Simulation summary

B3LYP-D4/C-PCM run on the third transition state in the aqueous cleavage of the Si-O bond of SiF2-O in the ring SiF2O(SiH2O)4 (a cluster model of SiO2) by water, 3 further explicit waters, in pure water, associative path; at this point: H transfer finished: d(Si–O) for the bond to the leaving group = 1.840 Å, modulus of the imaginary frequency ωi = 382 cm^-1
B3LYP-D4/C-PCM run on second transition state in the aqueous cleavage of the Si-O bond of Si(OH)2F-OSiH3 (a cluster model of SiO2) by F⁻ with NH4⁺, 3 further explicit waters, etchant at 1 mol/L, its parts already together, associative path; at this point: Si-O breaks finished: d(Si–O) for the bond to the leaving group = 2.581 Å, modulus of the imaginary frequency ωi = 113 cm^-1
B3LYP-D4/C-PCM run on third transition state in the aqueous cleavage of the Si-O bond of Si(OSiH3)(CH3)2-OSiH3 (a cluster model of a low-k organosilicate) by water, 3 further explicit waters, in pure water, associative path; at this point: Si-O breaks and 2 H transfers finished: d(Si–O) for the bond to the leaving group = 1.895 Å, modulus of the imaginary frequency ωi = 345 cm^-1
B3LYP-D4/C-PCM run on second intermediate in the aqueous cleavage of the Si-O bond of Si(OSiH3)2(OH)-OSiH3 (a cluster model of SiO2) by HF with HCl, 3 further explicit waters, etchant at 1 mol/L, its parts already together, associative path; at this point: adduct finished: d(Si–O) for the bond to the leaving group = 1.851 Å, new Si–F bond length = 1.689 Å, ∠(new ligand–central atom–leaving group) = 176 degrees
B3LYP-D4/C-PCM run on the second transition state in the aqueous cleavage of the Si-O bond of Si(OH)3-OGa(OH)2(H2O) (a cluster model of a silicate of Ga) by HF, 3 further explicit waters, etchant at 1 mol/L, associative path; at this point: 2 H transfers finished: d(Si–O) for the bond to the leaving group = 1.739 Å, modulus of the imaginary frequency ωi = 702 cm^-1
B3LYP-D4/C-PCM run on first transition state in the aqueous cleavage of the Si-O bond of SiF2-O in the ring SiF2O(SiH2O)2 (a cluster model of strained SiO2) by water (helped by H3PO4), 3 further explicit waters, etchant at 1 mol/L, associative path; at this point: Si-O forms finished: d(Si–O) for the bond to the leaving group = 1.641 Å, modulus of the imaginary frequency ωi = 81 cm^-1, length of the forming Si–O bond = 2.169 Å, bond angle between the attacking and departing groups = 82 degrees
B3LYP-D4/C-PCM run on SiO₂ model cluster Si(OSiH₃)₂(OH)-OH at the second transition state of its silicon–oxygen bond scission by HF in aqueous medium, 3 further explicit waters, etchant at 1 mol/L, associative path; at this point: 2 H transfers finished: d(Si–O) for the bond to the leaving group = 1.779 Å, modulus of the imaginary frequency ωi = 424 cm^-1
B3LYP-D4/C-PCM run on third transition state in the aqueous cleavage of the Si-O bond of Si(CH3)(OH)2-OSiH3 (a cluster model of a low-k organosilicate) by HF with HCl, 3 further explicit waters, etchant at 1 mol/L, its parts already together, associative path; at this point: Si-O breaks and H transfer finished: d(Si–O) for the bond to the leaving group = 2.094 Å, modulus of the imaginary frequency ωi = 412 cm^-1
B3LYP-D4/C-PCM run on the second intermediate in the aqueous cleavage of the Si-O bond of SiF3-OSi(OH)3 (a cluster model of SiO2) by H2F3⁻, 3 further explicit waters, etchant at 1 mol/L, associative path; at this point: adduct finished: d(Si–O) for the bond to the leaving group = 1.741 Å
B3LYP-D4/C-PCM run on second transition state in the aqueous cleavage of the Si-O bond of Si(OCH3)2(CH2OC(O)(CH2CH2CH3))-OCH3 by acid hydrolysis with H3O⁺, 3 further explicit waters, etchant at 1 mol/L, associative path; at this point: Si-O breaks and H transfer finished: d(Si–O) for the bond to the leaving group = 2.425 Å, modulus of the imaginary frequency ωi = 85 cm^-1
B3LYP-D4/C-PCM run on second transition state in the aqueous cleavage of the Si-O bond of SiF3-OPO(OH)2 (a cluster model of phosphosilicate glass) by HF with H3O⁺, 3 further explicit waters, etchant at 1 mol/L, its parts already together, associative path; at this point: Si-O forms finished: d(Si–O) for the bond to the leaving group = 1.774 Å, modulus of the imaginary frequency ωi = 74 cm^-1, length of the forming Si–O bond = 2.874 Å, bond angle between the attacking and departing groups = 79 degrees
B3LYP-D4/C-PCM run on first activated complex formed when an aqueous NH₂O⁻ ion breaks the silicon–oxygen bond of the SiO₂ model compound Si(OH)₃-OSiH₃, 3 further explicit waters, etchant at 1 mol/L, associative path; at this point: Si-O forms finished: d(Si–O) for the bond to the leaving group = 1.683 Å, modulus of the imaginary frequency ωi = 142 cm^-1, length of the forming Si–O bond = 2.290 Å, bond angle between the attacking and departing groups = 177 degrees
B3LYP-D4/C-PCM run on second intermediate in the aqueous cleavage of the Si-O bond of SiF3-OSi(OH)2F (a cluster model of SiO2) by water, 3 further explicit waters, in pure water, associative path; at this point: adduct finished: d(Si–O) for the bond to the leaving group = 1.658 Å
B3LYP-D4/C-PCM run on second transition state for hydrolysis of the Si–O bond in the SiO₂ cluster model Si(OSiH₃)F₂-OSiH₃ in water, 3 further explicit waters, in pure water, associative path; at this point: H transfer finished: d(Si–O) for the bond to the leaving group = 1.659 Å, modulus of the imaginary frequency ωi = 293 cm^-1
B3LYP-D4/C-PCM run on second intermediate in the aqueous cleavage of the Si-O bond of Si(OH)2(O⁻)-OSiH3 (a cluster model of SiO2 in an alkali) by HF with H3O⁺, 3 further explicit waters, etchant at 1 mol/L, its parts already together, associative path; at this point: adduct finished: d(Si–O) for the bond to the leaving group = 1.895 Å, new Si–F bond length = 1.689 Å, ∠(new ligand–central atom–leaving group) = 178 degrees
B3LYP-D4/C-PCM run on the intermediate in the aqueous cleavage of the Si-O bond of Si(CH3)(OH)2-OSiH3 (a cluster model of a low-k organosilicate) by H3PO4 with H3O⁺, 3 further explicit waters, etchant at 1 mol/L, its parts already together, associative path; at this point: adduct finished: d(Si–O) for the bond to the leaving group = 1.717 Å
B3LYP-D4/C-PCM run on third intermediate in the aqueous cleavage of the Si-O bond of Si(OH)2F-OSi(OH)3 (a cluster model of SiO2) by NH3, 3 further explicit waters, etchant at 1 mol/L, associative path; at this point: adduct finished: d(Si–O) for the bond to the leaving group = 1.987 Å, new Si–N bond length = 1.943 Å, ∠(new ligand–central atom–leaving group) = 178 degrees
B3LYP-D4/C-PCM run on second transition state of Si-O bond rupture in the wet etching of SiO₂ by aqueous HF₂⁻ (cluster model SiF₃-OSiF₃), 3 further explicit waters, etchant at 1 mol/L, associative path; at this point: Si-F forms and 4 H transfers finished: d(Si–O) for the bond to the leaving group = 1.736 Å, modulus of the imaginary frequency ωi = 95 cm^-1, length of the forming Si–F bond = 2.262 Å, bond angle between the attacking and departing groups = 83 degrees
ωB97X-D3(BJ) run on the transition state of the gas-phase reaction Si(OCH3)3(CH2CH2CH3) + cyclo[OSiH2OSiH2OSiH2OSiH2] → Si(OCH3)2(CH2CH2CH3)(OSiH2OSiH2OSiH2OSiH2OCH3), singlet path; second reactant: a molecular model of a siloxane ring of four Si; surface modeled: silica finished: Si-O distance (shorter breaking bond) = 1.93 Å, Si-O Mayer bond order (shorter breaking bond) = 0.57, Si-O distance (longer breaking bond) = 2.02 Å, Si-O Mayer bond order (longer breaking bond) = 0.48, Si-O distance (shorter forming bond) = 1.74 Å, Si-O Mayer bond order (shorter forming bond) = 0.82
B3LYP-D4/C-PCM run on the first intermediate in the aqueous cleavage of the Si-O bond of SiF3-OSi(OH)3 (a cluster model of SiO2) by acid hydrolysis with H3O⁺, 3 further explicit waters, etchant at 1 mol/L, associative path; at this point: adduct finished: d(Si–O) for the bond to the leaving group = 1.622 Å
B3LYP-D4/C-PCM run on the first intermediate in the aqueous cleavage of the Si-O bond of Si(OH)3-OH by water, 3 further explicit waters, in pure water, associative path; at this point: adduct finished: d(Si–O) for the bond to the leaving group = 1.714 Å
B3LYP-D4/C-PCM run on the second transition state in the aqueous cleavage of the Si-O bond of Si(OH)3-OSi(OH)3 (a cluster model of SiO2) by H2SO4, 3 further explicit waters, etchant at 1 mol/L, its parts already together, associative path; at this point: H transfer finished: d(Si–O) for the bond to the leaving group = 1.826 Å, modulus of the imaginary frequency ωi = 555 cm^-1
B3LYP-D4/C-PCM run on second intermediate in the aqueous cleavage of the Si-O bond of Si(OH)F2-OSiH3 (a cluster model of SiO2) by HF with acetic acid, 3 further explicit waters, etchant at 1 mol/L, its parts already together, associative path; at this point: adduct finished: d(Si–O) for the bond to the leaving group = 1.901 Å
B3LYP-D4/C-PCM run on first intermediate in the aqueous cleavage of the Si-O bond of Si(OSiH3)F2-OSiH3 (a cluster model of SiO2) by F⁻, 3 further explicit waters, etchant at 1 mol/L, associative path; at this point: adduct finished: d(Si–O) for the bond to the leaving group = 1.670 Å
B3LYP-D4/C-PCM run on first intermediate in the aqueous cleavage of the Si-O bond of SiF3-OSi(OH)3 (a cluster model of SiO2) by OH⁻ with N(CH3)4⁺, 3 further explicit waters, etchant at 1 mol/L, its parts already together, associative path; at this point: adduct finished: d(Si–O) for the bond to the leaving group = 1.639 Å
B3LYP-D4/C-PCM run on first transition state in the aqueous cleavage of the Si-O bond of Si(OSiH3)2(CH3)-OSiH3 (a cluster model of a low-k organosilicate) by HO2⁻ (keeping its O-O bond), 3 further explicit waters, etchant at 1 mol/L, associative path; at this point: Si-O forms finished: d(Si–O) for the bond to the leaving group = 1.634 Å, modulus of the imaginary frequency ωi = 74 cm^-1, length of the forming Si–O bond = 2.607 Å, bond angle between the attacking and departing groups = 81 degrees
B3LYP-D4/C-PCM run on fourth intermediate in the aqueous cleavage of the Si-O bond of Si(OSiH3)F2-OSiH3 (a cluster model of SiO2) by F⁻ with NH4⁺, 3 further explicit waters, etchant at 1 mol/L, its parts already together, associative path; at this point: adduct finished: d(Si–O) for the bond to the leaving group = 1.979 Å
B3LYP-D4/C-PCM run on third transition state of the Si-O cleavage reaction in the aqueous etching of SiO₂ by HF (modeled with the Si(OH)₂F-OSiH₃ cluster), no further explicit waters, etchant at 1 mol/L, associative path; at this point: Si-O breaks (remark: the vibrations don't confirm a saddle) finished: d(Si–O) for the bond to the leaving group = 2.386 Å, modulus of the imaginary frequency ωi = 24 cm^-1
B3LYP-D4/C-PCM run on intermediate 2 of the aqueous Si(OSiH₃)₂F-OSiH₃ + H₃PO₄ reaction (Si-O bond breaking, cluster model of SiO₂), 3 further explicit waters, etchant at 1 mol/L, associative path; at this point: adduct finished: d(Si–O) for the bond to the leaving group = 1.953 Å
ωB97X-D3(BJ) run on transition state of the gas-phase silylation Cu(acac)2 + Si2H6 → Cu(SiH3)(acac) + SiH3OC(CH3)(CHC(CH3)(O)), doublet path; acac: acetylacetonate finished: length of the forming Si–O bond = 1.86 Å, MBO of the forming Si–O bond = 0.60
B3LYP-D4/C-PCM run on the third transition state in the aqueous cleavage of the Si-O bond of SiH2(OSiH3)-OSiH3 (a cluster model of hydrogen silsesquioxane) by water, 3 further explicit waters, in pure water, associative path; at this point: Si-O breaks and H transfer finished: d(Si–O) for the bond to the leaving group = 1.933 Å, modulus of the imaginary frequency ωi = 361 cm^-1
B3LYP-D4/C-PCM run on 1st intermediate of aq. Si-O cleavage by HF (Si(OSiH₃)F₂-OSiH₃, cluster model for SiO₂), 4 further explicit waters, etchant at 1 mol/L, associative path; at this point: adduct finished: d(Si–O) for the bond to the leaving group = 1.671 Å